Calculated properties

- sapphire (alumina), fluorine–hydrogen complex (F<sub>O</sub>–H<sub>i</sub>), charge state 0: r2SCAN Bader effective charge of an individual Al atom at a distance of 1.7 Å from the defect center 2.49 e, Bader effective charge of an individual Al atom at a distance of 2.0 Å from the defect center 2.52 e, Bader effective charge of an individual Al atom at a distance of 2.1 Å from the defect center 2.48 e, Bader effective charge of an individual Al atom at a distance of 2.2 Å from the defect center 2.51 e, Bader effective charge of an individual O atom at a distance of 2.5 Å from the defect center -1.67 e, O Bader charge averaged over 4 atoms located 2.6 Å from the center of the defect -1.68 e